Crystal & Symmetry & System & Method & Remark & Substitution energy [eV] \\
\hline
hexagonal KAu₅ & P6/mmm, #191 & Rb dopant on a K site, 1-in-6 replacement & MS2 & doubtful: it includes the strain energy of another functional's geometry & 0.24 \\
monoclinic ordered Ge₀.₂Si₀.₈ & Cm, #8 & As dopant on a Ge site (site 2 of 2), 1-in-6 replacement & GGA-PBEsol & - & 0.46 \\